First-principles data

Al substituting for Sn (site 2 of 4) in Sn4GeSi7 [P1] (1 in 12) was studied in r²SCAN, where its DOS near EF (about ±0.4 eV) equals 0.061 states/eV per atom.